DFT results

| Compound | Case | Functional | Remark | Result |
|---|---|---|---|---|
| amorphous Si3N4 film surface with NH2 and NH site densities of 4.3 and 4.3 nm⁻², respectively | tetrakis(dimethylamido)hafnium adsorbed on a full inhibitor layer of phenol (bound by phenol → C6H5O* + H*; 1.7 per nm²), less one molecule per cell,, 1.16 nm² cell | transition-state theory on r²SCAN+rVV10 | not checked against measurements; one patch of a glass that a learned potential made; the slab has a lower form; with estimated vibrations | activation energy for molecular desorption from the Arrhenius equation at 250 °C 1.12 eV; log10 A (s⁻¹), molecular desorption, 250 °C 22.9; log10 of the molecular desorption rate constant in s⁻¹ at 150 °C 9.6; log10 of the molecular desorption rate constant in s⁻¹ at 250 °C 12.1 |
| a-HfO2 with an OH site density of 6.7 sites/nm² | tetrakis(ethylmethylamido)hafnium adsorbed, 1.19 nm² cell | transition-state theory on rev-vdW-DF2//r²SCAN+rVV10 | not checked against measurements; crowded by its periodic images; includes a rearrangement of the surface; one patch of a glass that a learned potential made | activation energy for molecular desorption from the Arrhenius equation at 250 °C 1.69 eV; log10 of the molecular desorption rate constant in s⁻¹ at 150 °C 3.2; log10 of the molecular desorption rate constant in s⁻¹ at 250 °C 7.0; log10 of the molecular desorption rate constant in s⁻¹ at 350 °C 9.6; log10 of the molecular desorption rate constant in s⁻¹ at 450 °C 11.5 |
| a-Ta2O5 with an OH site density of 4.7 sites/nm² | H2O adsorbed on a full inhibitor layer of ethanol (bound by EtOH + OH* → C2H5O* + H2O; 4.7 per nm²), 1.27 nm² cell | transition-state theory on HSE06-D3(BJ)//r²SCAN+rVV10 | r2SCAN+rVV10 missed its lab check on layers' densities and losses; one patch of a glass that a learned potential made; the slab has a lower form | activation energy for molecular desorption from the Arrhenius equation at 250 °C 0.43 eV; log10 of the molecular desorption rate constant in s⁻¹ at 150 °C 11.2; log10 of the molecular desorption rate constant in s⁻¹ at 250 °C 12.2; log10 of the molecular desorption rate constant in s⁻¹ at 350 °C 12.9 |
| H/Si(110) (1 H on each first-layer Si) | RuO4 adsorbed, 1.25 nm² cell | transition-state theory on r²SCAN+rVV10 | not checked against measurements; a lower, reacted state exists; an electron probably moves on adsorption | activation energy for molecular desorption from the Arrhenius equation at 250 °C 0.24 eV; log10 A (s⁻¹), molecular desorption, 250 °C 14.9; log10 of the molecular desorption rate constant in s⁻¹ at 150 °C 12.0; log10 of the molecular desorption rate constant in s⁻¹ at 250 °C 12.5; log10 of the molecular desorption rate constant in s⁻¹ at 350 °C 12.9; log10 of the molecular desorption rate constant in s⁻¹ at 450 °C 13.1 |
| (101) surface of α-cristobalite SiO2 at a coverage of 4.9 NH2 nm⁻² | (cyclopentadienyl)tris(dimethylamido)hafnium adsorbed, 1.63 nm² cell | transition-state theory on HSE06-D3(BJ)//r²SCAN+rVV10 | not checked against measurements; the slab has a lower form; the surface is metastable, as it has a lower form | activation energy for molecular desorption from the Arrhenius equation at 250 °C 0.83 eV; log10 of the molecular desorption rate constant in s⁻¹ at 150 °C 8.9; log10 of the molecular desorption rate constant in s⁻¹ at 250 °C 10.8; log10 of the molecular desorption rate constant in s⁻¹ at 350 °C 12.1; log10 of the molecular desorption rate constant in s⁻¹ at 450 °C 13.0 |
| Ru(0001), with a quarter layer of O in hcp hollows (2×2) | MoO2Cl2 adsorbed on a full inhibitor layer of aniline (bound by aniline → C6H6N* + ½ H2; 4.0 per nm²), less one molecule per cell,, 1.76 nm² cell | transition-state theory on optB88-vdW//r²SCAN+rVV10 | not checked against measurements; with estimated vibrations | activation energy for molecular desorption from the Arrhenius equation at 400 °C 1.60 eV; log10 of the molecular desorption rate constant in s⁻¹ at 250 °C 1.7; log10 of the molecular desorption rate constant in s⁻¹ at 400 °C 5.2; log10 of the molecular desorption rate constant in s⁻¹ at 550 °C 7.3 |
| bare Cu(111) | HfCl4 adsorbed on a full inhibitor layer of 1,3-diisopropylimidazol-2-ylidene (bound by IiPr → IiPr*; 1.3 per nm²), less one molecule per cell,, 1.48 nm² cell | transition-state theory on optB88-vdW//r²SCAN+rVV10 | not checked against measurements; with estimated vibrations | activation energy for molecular desorption from the Arrhenius equation at 250 °C 1.19 eV; log10 of the molecular desorption rate constant in s⁻¹ at 150 °C 2.7; log10 of the molecular desorption rate constant in s⁻¹ at 250 °C 5.4; log10 of the molecular desorption rate constant in s⁻¹ at 350 °C 7.2 |
| bare W(110) | pentakis(dimethylamido)tantalum adsorbed on a full inhibitor layer of aniline (bound by aniline → C6H6N* + ½ H2; 2.7 per nm²), 1.48 nm² cell | transition-state theory on optB88-vdW//r²SCAN+rVV10 | not checked against measurements; with estimated vibrations | activation energy for molecular desorption from the Arrhenius equation at 250 °C 1.11 eV; log10 of the molecular desorption rate constant in s⁻¹ at 150 °C 6.4; log10 of the molecular desorption rate constant in s⁻¹ at 250 °C 9.0; log10 of the molecular desorption rate constant in s⁻¹ at 350 °C 10.7 |
| pristine cubic TaN(100), distorted | aniline adsorbed, 1.54 nm² cell | transition-state theory on rev-vdW-DF2//r²SCAN+rVV10 | not checked against measurements; a structure isn't fully relaxed; its electronic state is in doubt; the ideal slab's distortion is peculiar to this cell | activation energy for molecular desorption from the Arrhenius equation at 250 °C 2.11 eV; log10 of the molecular desorption rate constant in s⁻¹ at 150 °C -6.1; log10 of the molecular desorption rate constant in s⁻¹ at 250 °C -1.2; log10 of the molecular desorption rate constant in s⁻¹ at 350 °C 2.0; log10 of the molecular desorption rate constant in s⁻¹ at 450 °C 4.3 |
| TiN (100), bare | Mo(CO)6 adsorbed on a full inhibitor layer of 1,3-dimethylimidazol-2-ylidene (bound by IMe → C5H7N2* + ½ H2; 3.4 per nm²), 1.78 nm² cell | transition-state theory on optB88-vdW//r²SCAN+rVV10 | not checked against measurements; its electronic state is in doubt; the adsorbed precursor is ionized, so this holds only at about one per cell; with estimated vibrations | activation energy for molecular desorption from the Arrhenius equation at 250 °C 0.90 eV; log10 of the molecular desorption rate constant in s⁻¹ at 150 °C 5.7; log10 of the molecular desorption rate constant in s⁻¹ at 250 °C 7.8; log10 of the molecular desorption rate constant in s⁻¹ at 350 °C 9.1 |
| clean Co(0001) surface | dicarbonyl(cyclopentadienyl)cobalt adsorbed, 0.84 nm² cell | transition-state theory on optB88-vdW//r²SCAN+rVV10 | not checked against measurements | activation energy for molecular desorption from the Arrhenius equation at 250 °C 2.41 eV; log10 of the molecular desorption rate constant in s⁻¹ at 150 °C -9.9; log10 of the molecular desorption rate constant in s⁻¹ at 250 °C -4.4; log10 of the molecular desorption rate constant in s⁻¹ at 350 °C -0.7; log10 of the molecular desorption rate constant in s⁻¹ at 450 °C 2.0 |
| hydroxyl-covered hexagonal La2O3(0001) (OH coverage 10.0 nm⁻²) | tricarbonyl(trimethylenemethane)ruthenium adsorbed on a full inhibitor layer of aniline (bound by aniline + OH* → C6H6N* + H2O; 3.3 per nm²), 1.20 nm² cell | transition-state theory on ωB97M-V//r²SCAN+rVV10 | not checked against measurements; the slab has a lower form; the surface has many forms, and lower ones may exist; with estimated vibrations | activation energy for molecular desorption from the Arrhenius equation at 250 °C 0.66 eV; log10 of the molecular desorption rate constant in s⁻¹ at 150 °C 9.6; log10 of the molecular desorption rate constant in s⁻¹ at 250 °C 11.2; log10 of the molecular desorption rate constant in s⁻¹ at 350 °C 12.2 |